First-principles data

With r2SCAN ΔSCF on r2SCAN+rVV10 geometries, we obtain for a W atom (bonded to 4 N, and to Ni of the surface) of intact adsorbed W(NtBu)2(NMe2)2 on bare Pnma-NiSi(010) (shortest cell edge along b) (adsorbate coverage of 0.44 per nm²) (remark: not checked against measurements; the thin slab distorts; the surface is metastable, as it has a lower form; partly dissociated, with a bond stretched by over 18%; less sure for a transition metal in a compound) a core-level W 4f7/2 binding-energy shift (relative to W bonded to 4 N in gaseous W(NtBu)2(NMe2)2, after adding the adsorbate-free surface's work function) of -0.93 eV, an initial-state part of the W 4f7/2 shift (relative to W bonded to 4 N in gaseous W(NtBu)2(NMe2)2, after adding the adsorbate-free surface's work function) of 2.09 eV and a final-state (screening) part of the W 4f7/2 shift (relative to W bonded to 4 N in gaseous W(NtBu)2(NMe2)2, after adding the adsorbate-free surface's work function) of -3.02 eV. Calculations on a W atom (bonded to 6 Cl, and to O of the surface) of intact adsorbed WCl6 on amorphous HfO2 surface with OH at an areal density of 6.7 nm⁻² (adsorbate coverage of 0.84 per nm²) with PBEsol ΔSCF on r2SCAN+rVV10 geometries (remark: not checked against measurements; one small patch, and a learned potential made the glass; at best metastable, as a reacted form is lower; a bond of the surface opens; less sure, as electrons probably drifted into a level that the hole pulls down; less sure for a transition metal in a compound) yield a W 4f7/2 core-level shift with respect to W bound to 6 Cl atoms in gaseous WCl6 of -3.10 eV. With r2SCAN ΔSCF on r2SCAN+rVV10 geometries, we obtain for a W atom (in Cl3W; bonded to 3 Cl, and to 4 Cu of the surface) of the adsorbed product of the step WCl4* → WCl3* + Cl* (earlier: WCl5 dissociates at its bond to Cl) on clean Cu(111) surface (adsorbate coverage of 1.14 per nm²) (remark: not checked against measurements; the product may have lower forms; about the mean of a spin-split line; less sure for a transition metal in a compound) an EB(W 4f7/2) + Φ(adsorbate-free surface) − EB(W 4f7/2 of W bonded to 6 F in gas-phase WF6) of -8.93 eV, an initial-state W 4f7/2 binding energy shift (vs. W bound to 6 F in gaseous WF6, work function of the adsorbate-free surface added) of -4.43 eV and a final-state (FS) term of the W 4f7/2 CLS (ref. W bound to 6 F in WF6 gas, adsorbate-free surface WF added) of -4.50 eV.